compound & system & theory & remark & result \\
\hline
Mo(CH3C(CH2)(CH3)N)((CH3)3CN)(N(CH3)2)2 adsorbed on Mo(321) & - & rev-vdW-DF2 & some starts fell apart, so it may be short-lived & q$_{ads}$ (Bader) -2.00 e; ΔWF on adsorption, 1.67 nm² per adsorbate -1.06 eV; ω$_{max}$ of the adsorbate (harmonic) 3106 1/cm \\
SiMe3(NMe2) adsorbed on bare Si0.5Ge0.5(100), with buckled dimers (p(2×2)) & non-dissociative adsorption, θ = 0.82 nm⁻² & r2SCAN+rVV10 & one random arrangement of the alloy & adsorbate net charge from Bader analysis -0.06 e; vacuum level shift upon adsorption -1.31 eV \\